PET-OMat-S (machine-learned potential) predicts that Mn₃Nb₂V (P4/mmm) (on the lattice of TaNb2Mn3) has a wavenumber of the lowest-lying optical phonon at the Brillouin zone centre (negative if imaginary) of 89.44 cm^-1.

r²SCAN predicts that KSr2Ca3 (P4/mmm) has a density of electronic states g(E) within roughly 0.2 eV on either side of the Fermi level of 1.104 states/eV per atom.

r²SCAN gives ordered Sn₀.₅Si₀.₅HfO₄ (Cmmm) a hole effective mass mh* harmonically averaged over directions of 1.834 m_0, a Hill shear modulus of 124.0 GPa, an E_Hill of 317.6 GPa, a polycrystalline Poisson's ratio ν (Hill average) of 0.281 and an isotropic aggregate VP of 7.193 km/s.

r²SCAN predicts that Ge₂Pt₃SnTi₃ (I4̄m2) has a wavenumber of the lowest-lying optical phonon at the Brillouin zone centre (negative if imaginary) of 82.45 cm^-1.

GGA-PBEsol gives CaLaSe₂ (P4/mmm) a density of electronic states g(E) within roughly 0.2 eV on either side of the Fermi level of 0.327 states/eV per atom, a mean magnitude of the group velocity on the Fermi surface of 7.195 10⁵ m/s, a Hill shear modulus of 36.62 GPa, an E_Hill of 92.57 GPa, a C11 of 113.1 GPa and a C12 of 67.49 GPa.

HSE03 gives Al₆IrNiRh₄ (I4/mmm) a calculated bandgap of 0.00 eV.

r²SCAN predicts that AlAs₂B (P4̄m2) (-1% biaxial strain in the (100) plane) (remark: without LO-TO splitting) has a highest phonon wavenumber at q = 0 (without LO–TO splitting) of 639 cm^-1.

DFT-LDA predicts that Ag₂Cl₆PbSr (R3̄) (+1.5% uniaxial strain along [1-100]) has a volume of 25.7 Å³/atom.

PET-OMAD-S (machine-learned potential) gives SrTaP2O8 (C2/m) (-2% biaxial strain in the (001) plane) a wavenumber of the lowest-lying optical phonon at the Brillouin zone centre (negative if imaginary) of -33.11 cm^-1.

EV93 gives CaK₂O₄Pb (P2/m) an average electron effective mass of 0.42 m_0.

PBE0 predicts that Mg2LaHgP3 (P63/mmc) has a calculated lowest direct bandgap of 1.291 eV.

PET-MAD-S 1.6+D3(BJ) (machine-learned potential) predicts that SbS2 (C2/m) (-0.5% biaxial strain in the (001) plane) (remark: without LO-TO splitting) has a highest phonon wavenumber at q = 0 (without LO–TO splitting) of 491 cm^-1.

PET-OMAD-S (machine-learned potential) predicts that CaGePRh₂ (I4mm) (remark: without LO-TO splitting) has a highest phonon wavenumber at q = 0 (without LO–TO splitting) of 366 cm^-1.

GGA-PBEsol gives BaAg2Ga (R-3m) a resistivity–mean free path product in the basal plane of 11.30 10⁻¹⁶ Ω m², a ρλ figure of merit for c-axis transport of 49.12 10⁻¹⁶ Ω m², a polycrystalline Poisson's ratio ν (Hill average) of 0.322, an isotropic aggregate VP of 3.203 km/s, an isotropic aggregate VS of 1.642 km/s and a Debye temperature ΘD from the average sound velocity of 185.8 K.

HSE12s gives CaCoFeP₂ (I4̄m2) a volume of 13.4 Å³/atom.

GGA-PBEsol gives ordered BaAuAgSn₁.₅Ge₀.₅ (C2) an isotropic aggregate VS of 1.783 km/s and a Debye temperature ΘD from the average sound velocity of 203.2 K.

PBEsol+D3 gives AuBa₂FO₂ (R3̄m) a formation enthalpy of -2.45 eV per atom.

PET-OMat-S (machine-learned potential) gives S₂Sc₃ (R3̄m) a wavenumber of the lowest-lying optical phonon at the Brillouin zone centre (negative if imaginary) of 131.6 cm^-1.

GGA-PBEsol predicts that NaLiSe (P42/mmc) has a hole effective mass mh* harmonically averaged over directions of 0.679 m_0, a Hill shear modulus of 13.55 GPa, an E_Hill of 35.29 GPa, a C11 of 53.45 GPa and a C12 of 18.21 GPa.

r²SCAN predicts that AuLaS₃ (P2₁/m) has an average ε∞ of 7.915 and a direction-averaged n(0) of 2.813.

HSE gives Mo₅Ta₃ (P4mm) (remark: doubtful: it includes the strain energy of another functional's geometry) a formation enthalpy of -0.15 eV per atom.

r²SCAN+rVV10+SOC gives Cl₆In₂LaRb (R3) (+1.6% biaxial strain in the (10-10) plane) a volume of 33.1 Å³/atom.

MS-B86bl gives LiZrPtGa (F-43m) a volume of 15.7 Å³/atom.

DFT-LDA gives InPbTe (R-3m) a volume of 35.5 Å³/atom.

HSE gives CuHfPt₂ (I4/mmm) a bulk elastic modulus of 210 GPa.

AK13 predicts that ordered SnS₀.₆Te₀.₄ (C2/m) (remark: doubtful) has a hole effective mass mh* harmonically averaged over directions of 0.105 m_0.

HSE predicts that Cl₄F₂KRbSi (Cm) has a calculated bandgap of 5.91 eV.

r²SCAN gives Cl₆K₂Sn (P3̄m1) a formation enthalpy of -1.69 eV per atom. In experiments on Cl6K2Sn (Fm-3m), the formation enthalpy is -362.9 kcal/mol (single crystal).

r²SCAN predicts that In6AsSb5 (Pmm2) (on the lattice of Ga6AsSb5) has an avg. NN distance rNN of 2.595 Å and an average In-site bond length (4 nearest neighbors) of 2.624 Å.

HSE gives ordered In₀.₅Ga₀.₅P₀.₅Sb₀.₅ (Pmm2) (-1.5% uniaxial strain along [100]) (remark: without LO-TO splitting) a highest phonon wavenumber at q = 0 (without LO–TO splitting) of 327 cm^-1.

BEEF-vdW predicts that Cr3Si-type AsV₃ (remark: without LO-TO splitting) has a highest phonon wavenumber at q = 0 (without LO–TO splitting) of 304 cm^-1.

GGA-PBEsol predicts that GaK₂O₄Y (P2/m) has an average ε∞ of 3.862 and a direction-averaged n(0) of 1.965.